Simulation summary

Calculations on SrC2N2Se2 (C2/c) with r2SCAN yield an average nearest-neighbor distance at the 4-coordinate Sr site of 2.693 Å.